Computed values

| crystal | space group | case | theory | remark | ΔEf [eV] |
|---|---|---|---|---|---|
| MoAl5 | R-3c | neutral molybdenum vacancy, Al-rich limit, 48-atom supercell | r²SCAN+rVV10 | - | 1.69 |
| SnSi4C3Ge2 | Cm | neutral lithium at an interstitial site, 30-atom cell, μi = μi(pure element) | PBEsol | - | 0.79 |
| B2 AgCd | - | neutral silver vacancy, Ag-rich limit, 32-atom supercell | PET-MAD-S 1.6 (machine-learned potential) | - | 0.34 |
| LaAsTe | Pnma | neutral arsenic on the tellurium site, 24-atom cell, μi = μi(pure element) | PBE | doubtful: it includes the strain energy of another functional's geometry | 1.10 |
| ZnSiN2 | R3m | neutral nitrogen vacancy (next to 1 Si), 28-atom cell, μi = μi(pure element) | vdW-DF | doubtful: it includes the strain energy of another functional's geometry | 1.51 |
| cubic BaTiO3 | Pm-3m | neutral O vacancy, 40-atom cell, from the pure elements | MACE-MPA-0+D3(BJ) (machine-learned potential) | - | 4.94 |
| ordered Sn0.5Ge0.5O | P4/nmm | neutral oxygen self-interstitial, 32-atom cell, μi = μi(pure element) | r²SCAN+rVV10 | doubtful: it includes the strain energy of another functional's geometry | -2.50 |
| TaMo3S6Se2 | Pm | neutral Mo interstitial, 24-atom cell, from the pure elements | r²SCAN+D3(BJ)-ATM+SOC | doubtful: it includes the strain energy of another functional's geometry | 0.52 |
| In5AlP2As4 | Pm | neutral aluminum on the indium site (site 3 of 5), 24-atom cell, μi = μi(pure element) | PBE+D3(BJ) | doubtful: it includes the strain energy of another functional's geometry | -0.40 |
| P4Te3 | R-3m | neutral tellurium on the phosphorus site (3-fold site), Te-rich limit, 28-atom supercell | LDA | doubtful: it includes the strain energy of another functional's geometry | 0.30 |
| TaPtSe4 | P-3m1 | neutral tantalum self-interstitial, 24-atom cell, μi = μi(pure element) | PET-MAD-S 1.6 (machine-learned potential) | doubtful: it includes the strain energy of another functional's geometry | 0.19 |
| KBa3Ru2O9 | P6_3/mmc | neutral oxygen self-interstitial, 30-atom cell, μi = μi(pure element) | r2SCAN | doubtful: it includes the strain energy of another functional's geometry | 0.43 |
| TiCrC2 | R-3m | neutral Ti vacancy, 28-atom cell, from the pure elements | PBEsol | - | 5.72 |
| PbSnO3 | Cmcm | neutral tin vacancy, 30-atom cell, μi = μi(pure element) | PBE+D3(BJ) | - | 7.60 |
| ordered Ga1.5Al0.5O3 | R3 | neutral oxygen vacancy (site 2 of 2), 40-atom cell, μi = μi(pure element) | r2SCAN | - | 5.71 |
| TiSiN2O | Cc | neutral silicon on the titanium site, 40-atom cell, μi = μi(pure element) | PBE | doubtful: it includes the strain energy of another functional's geometry | 0.63 |
| BaFe2Al9 | P6/mmm | neutral aluminum vacancy (10-fold site), 24-atom cell, μi = μi(pure element) | PET-OMat-S (machine-learned potential) | - | 1.91 |
| In2NAs | R3m | neutral arsenic self-interstitial, 28-atom cell, μi = μi(pure element) | vdW-DF-cx | doubtful: it includes the strain energy of another functional's geometry | 1.27 |
| ordered Ge0.125Si0.875 | R3 | neutral germanium self-interstitial, Si-rich limit, 32-atom supercell | PBEsol | - | 1.62 |
| Ge2SiN4 | Cc | neutral nitrogen vacancy (site 4 of 4), 28-atom cell, μi = μi(pure element) | r²SCAN+D3(BJ) | doubtful: it includes the strain energy of another functional's geometry | 2.92 |
| trigonal Te | - | neutral oxygen at an interstitial site, 27-atom cell, μi = μi(pure element) | LAK | doubtful: it includes the strain energy of another functional's geometry | -0.43 |
| Ge3N4 | P31c | neutral nitrogen vacancy (site 4 of 4), Ge-rich limit, 28-atom supercell | PBEsol | - | 2.66 |
| NbVGa6 | C2/m | neutral Ga vacancy (next to 8 Ga, 3 Nb and 1 V), 24-atom cell, from the pure elements | PBEsol | - | 1.48 |
| Ga2In3As5 | Cm | neutral As vacancy (site 4 of 5), 40-atom cell, from the pure elements | MACE-MPA-0+D3(BJ) (machine-learned potential) | doubtful | 2.13 |
| ordered CsGeBr1.5I1.5 | Cm | neutral bromine self-interstitial, 30-atom cell, μi = μi(pure element) | PET-OMat-S (machine-learned potential) | - | 0.13 |
| ordered AlP0.75As0.25 | Amm2 | neutral aluminum vacancy (next to 4 P), (001) biaxial strain ε = -1.2%, 32-atom cell, relative to the pure elements | MACE-MPA-0 (machine-learned potential) | - | 3.76 |
| Sb2Se3 | - | neutral selenium vacancy (site 2 of 3) in a sheet, Se-rich limit, 30-atom supercell | PBE | - | 1.31 |
| BiSb5Se3Te6 | Cm | neutral tellurium vacancy (site 5 of 6), 45-atom cell, μi = μi(pure element) | PBEsol+D3(BJ) | doubtful: it includes the strain energy of another functional's geometry | 1.96 |
| AgGaO2 | P3m1 | neutral silver vacancy, 36-atom cell, μi = μi(pure element) | r2SCAN | - | 1.13 |
| quartz-type GeO2 | - | neutral germanium vacancy, Ge-rich limit, 27-atom supercell | PBE | doubtful: it includes the strain energy of another functional's geometry | 11.27 |
| Mg5In | P-62m | neutral magnesium vacancy (next to 2 In and 10 Mg), Mg-rich limit, 36-atom supercell | PBE | - | 0.60 |
| ordered Sc2Se0.5S2.5 | - | neutral sulfur vacancy (site 3 of 5) in a sheet, 30-atom cell, μi = μi(pure element) | SevenNet-l3i5 (machine-learned potential) | - | 1.54 |